Calculated properties

Formula; Space group; Case; Method; Remark; Result; measured
CuPS₃; P4₂/mnm, No. 136; under 4 GPa pressure; DFT-LDA; -; hole mass (harmonic mean over directions) 1.165 m_e; -
CdSiSbAs; I2₁2₁2₁, No. 24; -; GLLB-SC; -; hole mass (harmonic mean over directions) 0.094 m_e; -
Ge₃SeTe₂; P-3m1, No. 164; -; GGA-PBEsol; doubtful: the gap is so narrow that the bands may be inverted; hole mass (harmonic mean over directions) 0.021 m_e; -
lanthanum hafnium oxide; C2/m, No. 12; -; GGA-PBEsol; doubtful; hole mass (harmonic mean over directions) 1.686 m_e; -
SbGaO₃; Pnma, No. 62; -; LAK; -; "hole mass (harmonic mean over directions) 2.334 m_e; median energy of the optical transitions 6.816 eV"; -
3R-molybdenum(IV) selenide; -; -2% uniaxial deformation along [0001]; GFN1-xTB (tight binding); doubtful: it relaxed to a cell whose proportions differ from the given one's by over 8%; "hole mass (harmonic mean over directions) 0.823 m_e; energy relative to the unstrained cell 1.775 meV/atom; uniaxial stress, positive in tension -1.509 GPa"; MoSe2 (phase not stated): hole mass 0.75 m_e (monolayer, spin-resolved, heavier of two spin-split valence bands)
krypton; P6₃/mmc, No. 194; under 4 GPa pressure; rev-vdW-DF2; -; hole mass (harmonic mean over directions) 1.218 m_e; -
tellurium(IV) iodide; I4₁/amd, No. 141; -; r2SCAN+D3(BJ); -; hole mass (harmonic mean over directions) 1.483 m_e; -